a mean-field microkinetic model on r²SCAN+rVV10//rev-vdW-DF2 (worse than guessing on published processes) predicts that thermal ALD of MoSi2 films on a (10-11)-oriented, Si-terminated hexagonal MoSi2 substrate by successive exposures to MoBr4 and Si2H6 (doses: 10 Pa for 2 s then 100 Pa for 10 s, with 5 s purges) (remark: this model missed its lab check; growth from the precursor alone may be false; some by-products' volatility is assumed; saturation is unsure, as dense layers rebuild the surface; no growth of MoSi2, with solid MoBr2 favoured; that may be false, as this functional puts deposition too far uphill) has a net growth per cycle (GPC) of Mo at 100 °C of 0.00 atoms/nm² and a net growth per cycle (GPC) of Si at 100 °C of 0.00 atoms/nm².
a mean-field microkinetic model on rev-vdW-DF2 (worse than guessing on published processes) predicts that thermal ALD of Mo on Mo(111) using CpMo(CO)2(η3-C3H5) followed by H2O (doses: 10 Pa for 2 s then 100 Pa for 10 s, with 5 s purges) (remark: this model missed its lab check; the precursor already loosens a ligand as it lands; the model has no sink for the precursor's carbon, so any that stays limits growth; saturation is unsure, as dense layers rebuild the surface; self-limited growth) has a net growth per cycle (GPC) of Mo at 400 °C of 2.9 atoms/nm².